Computed values

According to HSE06, P on Si's site next to vanadium (V, which isn't a vacancy) on Si's site in 4H-SiC (space group P63mc) (4H polytype, charge 0, spin 1, on the quasi-cubic site of Si and the quasi-cubic site of Si, about C1 symmetry, nucleus: V with 4 C at 2.01 to 2.06 Å, part of the defect and with the most spin) (remark: not checked against measurements; the sign means little, as η is near 1) has a quadrupole coupling eQVzz/h of ⁵¹V of 1.14 MHz and a field-gradient asymmetry η of 0.99.